amorphous Ga-Zn oxide (Ga:Zn = 1:2), O atom (bonded to 2 Ga and 2 Zn; 2.93 Å from the defect) at an O vacancy holding two H (charge 0; as two H on metals; the missing O was bonded to 2 Ga and 1 Zn; nearest metals Zn at 1.7 Å, Ga at 2.3 Å, Ga at 2.3 Å, Zn at 3.4 Å and Ga at 3.4 Å); LAK on r2SCAN geometries (remark: such values missed their lab check; a learned potential made the glass); oxygen-17 quadrupolar coupling C_Q: -1.38 MHz
amorphous mixed oxide of indium, gallium and zinc in the atomic proportions 1:1:2, O atom (bonded to 2 In and 2 Zn; 2.50 Å from the defect) at an O vacancy holding one H (charge -1; as H on metal; the missing O was bonded to 2 In and 2 Zn; nearest metals Zn at 1.7 Å, Zn at 2.0 Å, In at 2.1 Å, In at 2.1 Å and In at 3.1 Å); HSE06 on r2SCAN geometries (remark: such values missed their lab check; a learned potential made the glass; it may ionize in a larger cell; metals trap two of the electrons, and in HSE06 such forms are almost never as stable as charge +1); oxygen-17 quadrupolar coupling C_Q: -1.97 MHz
amorphous mixed oxide of indium, gallium and zinc in the atomic proportions 2:1:2, O atom (bonded to 3 In and 1 Zn at 1.99 to 2.26 Å), pristine structure from quench run 6; DFT (r2SCAN) (remark: such values missed their lab check; a learned potential made the glass); oxygen-17 quadrupolar coupling C_Q: -2.40 MHz; quadrupolar asymmetry: 0.61
non-crystalline Ga-Zn oxide of metal composition Ga:Zn = 1:5, O atom (neighbours Zn at 1.84 Å (which has 4 O), Zn at 1.88 Å (4 O), Zn at 1.89 Å (4 O); 3.08 Å from the defect) at an O vacancy holding two H (charge 0; as two H on metals; the missing O was bonded to 4 Zn; nearest metals Zn at 2.0 Å, Zn at 2.1 Å, Zn at 2.4 Å, Zn at 2.8 Å and Zn at 2.9 Å); LAK on r2SCAN geometries (remark: such values missed their lab check; a learned potential made the glass; includes a lasting rearrangement of the glass); oxygen-17 quadrupolar coupling C_Q: 4.63 MHz; quadrupolar asymmetry: 0.36
glassy Ga2O3, O atom (bonded to 2 Ga; to 3 Ga without the defect; 3.00 Å from the defect) at an O vacancy holding two H (charge +2; as one H on metal and a hydroxyl; the missing O was bonded to 3 Ga; nearest metals Ga at 1.8 Å, Ga at 1.9 Å, Ga at 2.3 Å, Ga at 3.0 Å and Ga at 3.7 Å); LAK on r2SCAN geometries (remark: such values missed their lab check; a learned potential made the glass); oxygen-17 quadrupolar coupling C_Q: 4.27 MHz
non-crystalline In-Zn oxide of metal composition In:Zn = 1:1, O atom (bonded to 4 In; 3.75 Å from the defect) at an O vacancy (charge 0; the missing O was bonded to 2 In and 2 Zn; nearest metals Zn at 1.7 Å, In at 1.8 Å, In at 2.1 Å, Zn at 2.3 Å and Zn at 3.0 Å); DFT (r2SCAN) (remark: such values missed their lab check; a learned potential made the glass); oxygen-17 quadrupolar coupling C_Q: 2.01 MHz; quadrupolar asymmetry: 0.59
non-crystalline In-Zn oxide of metal composition In:Zn = 5:1, O atom (bonded to 3 In at 2.07 Å), pristine structure from quench run 4; HSE06 on r2SCAN geometries (remark: such values missed their lab check; a learned potential made the glass); oxygen-17 quadrupolar coupling C_Q: 6.13 MHz
amorphous mixed oxide of indium, gallium and zinc in the atomic proportions 1:3:2, O atom (bonded to 2 In and 2 Zn at 1.95 to 2.14 Å), pristine structure from quench run 6; DFT (r2SCAN) (remark: such values missed their lab check; a learned potential made the glass); oxygen-17 quadrupolar coupling C_Q: 0.99 MHz; quadrupolar asymmetry: 0.62
amorphous In-Ga oxide (In:Ga = 1:5), O atom (bonded to 3 Ga; 2.26 Å from the defect) at interstitial H (charge -1; as H on metal; nearest metals Ga at 1.6 Å, Ga at 1.9 Å, Ga at 2.6 Å, Ga at 2.9 Å and Ga at 3.0 Å); HSE06 on r2SCAN geometries (remark: such values missed their lab check; a learned potential made the glass; usually not the lowest form at this charge); oxygen-17 quadrupolar coupling C_Q: 5.13 MHz
amorphous In-Ga-Zn oxide (In:Ga:Zn = 2:1:3), O atom (bonded to 1 In and 3 Zn; 3.44 Å from the defect) at an O vacancy with one H 2.6 Å away (charge -1; as H on metal; the missing O was bonded to 3 In and 1 Zn; the metals nearest to the vacant site are In at 1.8 Å, Zn at 2.3 Å, In at 2.3 Å, In at 2.6 Å and Zn at 2.8 Å); DFT (r2SCAN) (remark: such values missed their lab check; a learned potential made the glass; it may ionize in a larger cell; metals trap two of the electrons, and in HSE06 such forms are almost never as stable as charge +1); oxygen-17 quadrupolar coupling C_Q: 2.54 MHz; quadrupolar asymmetry: 0.46
amorphous In-Zn oxide (In:Zn = 1:3), O atom (bonded to 1 In and 3 Zn at 2.01 to 2.18 Å), defect-free, quenched sample 5; DFT (r2SCAN) (remark: such values missed their lab check; a learned potential made the glass); oxygen-17 quadrupolar coupling C_Q: -2.93 MHz; quadrupolar asymmetry: 0.50
non-crystalline In-Ga oxide of metal composition In:Ga = 2:1, O atom (bonded to 3 In and 1 Ga; 3.11 Å from the defect) at interstitial H (charge -1; as a hydroxyl; nearest metals In at 2.4 Å, In at 2.5 Å, In at 2.5 Å, In at 2.6 Å and Ga at 3.0 Å); DFT (r2SCAN) (remark: such values missed their lab check; a learned potential made the glass; metals trap two of the electrons, and in HSE06 such forms are almost never as stable as charge +1; includes a lasting rearrangement of the glass); oxygen-17 quadrupolar coupling C_Q: 4.12 MHz; quadrupolar asymmetry: 0.32
amorphous mixed oxide of indium, gallium and zinc in the atomic proportions 3:2:1, O atom (bonded to 1 In, 1 Ga and 1 Zn; 3.16 Å from the defect) at an O vacancy holding one H (charge +1; as H on metal; the missing O was bonded to 4 In; nearest metals In at 2.0 Å, In at 2.2 Å, In at 2.2 Å, In at 2.3 Å and Ga at 3.3 Å); DFT (r2SCAN) (remark: such values missed their lab check; a learned potential made the glass); oxygen-17 quadrupolar coupling C_Q: 4.21 MHz; quadrupolar asymmetry: 0.45
non-crystalline Ga-Zn oxide of metal composition Ga:Zn = 5:1, O atom (bonded to 2 Ga and 2 Zn; 3.67 Å from the defect) at interstitial H (charge -1; as a hydroxyl; nearest metals Ga at 2.4 Å, Ga at 2.6 Å, Zn at 2.6 Å, Ga at 2.7 Å and Zn at 2.9 Å); DFT (r2SCAN) (remark: such values missed their lab check; a learned potential made the glass; metals trap two of the electrons; includes a lasting rearrangement of the glass); oxygen-17 quadrupolar coupling C_Q: -3.11 MHz; quadrupolar asymmetry: 0.16
amorphous mixed oxide of indium, gallium and zinc in the atomic proportions 1:4:1, O atom (bonded to 1 In and 3 Ga; to 3 Ga without the defect; 3.43 Å from the defect) at interstitial H (charge +1; as a hydroxyl; nearest metals Zn at 2.5 Å, Ga at 2.6 Å, In at 2.6 Å, Ga at 2.8 Å and Ga at 2.8 Å); LAK on r2SCAN geometries (remark: such values missed their lab check; a learned potential made the glass; includes a lasting rearrangement of the glass); oxygen-17 quadrupolar coupling C_Q: 3.20 MHz
amorphous mixed oxide of indium, gallium and zinc in the atomic proportions 2:3:1, O atom (bonded to 1 In, 1 Ga and 1 Zn at 1.83 to 2.09 Å), pristine structure from quench run 3; HSE06 on r2SCAN geometries (remark: such values missed their lab check; a learned potential made the glass); oxygen-17 quadrupolar coupling C_Q: 4.51 MHz
non-crystalline In-Zn oxide of metal composition In:Zn = 1:2, O atom (bonded to 3 In and 1 Zn; to 2 In and 1 Zn without the defect; 3.34 Å from the defect) at an O vacancy holding two H (charge 0; as two H on metals; the missing O was bonded to 1 In and 3 Zn; nearest metals Zn at 1.8 Å, In at 1.8 Å, Zn at 2.2 Å, Zn at 2.7 Å and In at 3.2 Å); LAK on r2SCAN geometries (remark: such values missed their lab check; a learned potential made the glass); oxygen-17 quadrupolar coupling C_Q: 1.79 MHz
amorphous mixed oxide of indium, gallium and zinc in the atomic proportions 10:1:1, O atom (bonded to 2 In and 1 Ga; 2.79 Å from the defect) at interstitial H (charge -1; as H on metal; nearest metals In at 1.7 Å, In at 2.0 Å, In at 3.1 Å, In at 3.5 Å and Ga at 3.7 Å); LAK on r2SCAN geometries (remark: such values missed their lab check; a learned potential made the glass; usually not the lowest form at this charge); oxygen-17 quadrupolar coupling C_Q: 4.93 MHz
non-crystalline In-Ga oxide of metal composition In:Ga = 1:2, O atom (bonded to 1 In and 2 Ga; 3.91 Å from the defect) at interstitial H (charge +1; as a hydroxyl; nearest metals Ga at 2.5 Å, Ga at 2.6 Å, Ga at 2.8 Å, Ga at 2.9 Å and In at 3.1 Å); DFT (r2SCAN) (remark: such values missed their lab check; a learned potential made the glass; includes a lasting rearrangement of the glass); oxygen-17 quadrupolar coupling C_Q: 5.26 MHz; quadrupolar asymmetry: 0.41
amorphous mixed oxide of indium, gallium and zinc in the atomic proportions 2:1:1, O atom (bonded to 1 In, 1 Ga and 1 Zn; to 1 In, 2 Ga and 1 Zn without the defect; 2.36 Å from the defect) at an O vacancy holding one H (charge -1; as H on metal; the missing O was bonded to 1 In and 2 Ga; nearest metals Ga at 1.9 Å, Ga at 2.0 Å, In at 2.3 Å, In at 3.0 Å and Zn at 3.5 Å); DFT (r2SCAN) (remark: such values missed their lab check; a learned potential made the glass; it may ionize in a larger cell; metals trap two of the electrons, and in HSE06 such forms are almost never as stable as charge +1); oxygen-17 quadrupolar coupling C_Q: 4.27 MHz; quadrupolar asymmetry: 0.18
amorphous In-Ga-Zn oxide (In:Ga:Zn = 1:2:1), O atom (bonded to 1 Ga and 2 Zn; to 1 In, 1 Ga and 2 Zn without the defect; 3.24 Å from the defect) at interstitial H (charge -1; as a hydroxyl; nearest metals Ga at 2.4 Å, Zn at 2.6 Å, In at 3.0 Å, Ga at 3.1 Å and Ga at 3.5 Å); DFT (r2SCAN) (remark: such values missed their lab check; a learned potential made the glass; it may ionize in a larger cell; metals trap two of the electrons, and in HSE06 such forms are almost never as stable as charge +1); oxygen-17 quadrupolar coupling C_Q: 5.71 MHz; quadrupolar asymmetry: 0.11
non-crystalline In-Ga oxide of metal composition In:Ga = 3:1, O atom (bonded to 3 In at 2.09 to 2.12 Å), pristine structure from quench run 7; HSE06 on r2SCAN geometries (remark: such values missed their lab check; a learned potential made the glass); oxygen-17 quadrupolar coupling C_Q: 3.33 MHz
amorphous mixed oxide of indium, gallium and zinc in the atomic proportions 3:1:1, O atom (bonded to 3 In and 1 Ga at 2.05 to 2.32 Å), pristine structure from quench run 5; HSE06 on r2SCAN geometries (remark: such values missed their lab check; a learned potential made the glass; the sign means little, as η is near 1); oxygen-17 quadrupolar coupling C_Q: 2.83 MHz
non-crystalline Ga-Zn oxide of metal composition Ga:Zn = 1:1, O atom (bonded to 1 Ga and 2 Zn at 1.79 to 1.92 Å), pristine structure from quench run 6; HSE06 on r2SCAN geometries (remark: such values missed their lab check; a learned potential made the glass); oxygen-17 quadrupolar coupling C_Q: 5.41 MHz
amorphous Ga-Zn oxide (Ga:Zn = 2:1), O atom (bonded to 2 Ga and 1 Zn; 3.07 Å from the defect) at an O vacancy (charge +2; the missing O was bonded to 2 Ga and 1 Zn; nearest metals Ga at 1.8 Å, Zn at 2.3 Å, Ga at 2.4 Å, Ga at 3.1 Å and Ga at 3.1 Å); DFT (r2SCAN) (remark: such values missed their lab check; a learned potential made the glass); oxygen-17 quadrupolar coupling C_Q: 4.81 MHz; quadrupolar asymmetry: 0.34
InGaZnO4 in a low-density amorphous state at 5.24 g/cm³, O atom (bonded to 2 In and 1 Ga; 2.93 Å from the defect) at an O vacancy with one H 2.1 Å away (charge -1; as H on metal; the missing O was bonded to 2 Ga and 1 Zn; the metals nearest to the vacant site are Ga at 1.4 Å, Ga at 1.4 Å, Zn at 1.9 Å, Ga at 3.8 Å and In at 3.8 Å); DFT (r2SCAN) (remark: such values missed their lab check; a learned potential made the glass; metals trap two of the electrons, and in HSE06 such forms are almost never as stable as charge +1); oxygen-17 quadrupolar coupling C_Q: 4.90 MHz; quadrupolar asymmetry: 0.58
amorphous mixed oxide of indium, gallium and zinc in the atomic proportions 1:3:6, O atom (bonded to 1 Ga and 3 Zn; 2.86 Å from the defect) at an O vacancy holding one H (charge +1; as H on metal; the missing O was bonded to 2 Ga and 1 Zn; nearest metals Ga at 1.8 Å, Ga at 1.8 Å, Zn at 2.6 Å, Zn at 3.2 Å and Ga at 3.4 Å); DFT (r2SCAN) (remark: such values missed their lab check; a learned potential made the glass; the sign means little, as η is near 1); oxygen-17 quadrupolar coupling C_Q: -3.59 MHz; quadrupolar asymmetry: 0.96
non-crystalline In-Zn oxide of metal composition In:Zn = 2:1, O atom (bonded to 3 In; 3.64 Å from the defect) at an O vacancy holding one H (charge +1; as H on metal; the missing O was bonded to 3 In; nearest metals In at 2.0 Å, In at 2.3 Å, In at 3.4 Å, In at 3.6 Å and In at 3.8 Å); DFT (r2SCAN) (remark: such values missed their lab check; a learned potential made the glass); oxygen-17 quadrupolar coupling C_Q: 5.09 MHz; quadrupolar asymmetry: 0.32
non-crystalline In-Zn oxide of metal composition In:Zn = 1:5, O atom (neighbours Zn at 1.88 Å (which has 4 O), Zn at 2.00 Å (4 O), In at 2.03 Å (5 O); 2.5 Å from the defect) at interstitial H (charge -1; as H on metal; nearest metals Zn at 1.7 Å, Zn at 1.7 Å, Zn at 2.1 Å, Zn at 2.6 Å and In at 3.1 Å); LAK on r2SCAN geometries (remark: such values missed their lab check; a learned potential made the glass; usually not the lowest form at this charge); oxygen-17 quadrupolar coupling C_Q: 4.12 MHz; quadrupolar asymmetry: 0.81
amorphous mixed oxide of indium, gallium and zinc in the atomic proportions 1:1:4, O atom (bonded to 4 Zn; 3.33 Å from the defect) at an O vacancy (charge 0; the missing O was bonded to 4 Zn; nearest metals Zn at 1.6 Å, Zn at 1.7 Å, Zn at 1.8 Å, Zn at 1.8 Å and Ga at 3.5 Å); LAK on r2SCAN geometries (remark: such values missed their lab check; a learned potential made the glass); oxygen-17 quadrupolar coupling C_Q: 1.72 MHz
glassy In2O3, O atom (bonded to 3 In at 2.09 to 2.15 Å), pristine structure from quench run 7; HSE06 on r2SCAN geometries (remark: such values missed their lab check; a learned potential made the glass); oxygen-17 quadrupolar coupling C_Q: 3.72 MHz
non-crystalline In-Ga oxide of metal composition In:Ga = 1:1, O atom (bonded to 3 In and 1 Ga; 3.15 Å from the defect) at an O vacancy with one H 3.4 Å away (charge -1; as H on metal; the missing O was bonded to 3 In and 1 Ga; the metals nearest to the vacant site are In at 1.5 Å, In at 2.0 Å, Ga at 2.2 Å, In at 3.3 Å and Ga at 3.6 Å); LAK on r2SCAN geometries (remark: such values missed their lab check; a learned potential made the glass; metals trap two of the electrons, and in HSE06 such forms are almost never as stable as charge +1); oxygen-17 quadrupolar coupling C_Q: 2.25 MHz